Calculated properties

| Crystal | Space group | System | Method | Remark | Axial ⁹¹Zr hyperfine coupling b (A∥ = a + 2b) [MHz] |
|---|---|---|---|---|---|
| monoclinic ZrO2 | P21/c | Cr on Zr's site, charge 0, spin 1, about C1 symmetry, nucleus: Zr with 7 O at 2.04 to 2.28 Å, 3.1 Å from the atom with the most spin | HSE06 | hardly checked against measurements for such a metal; the isotropic part lacks core polarization | -0.86 |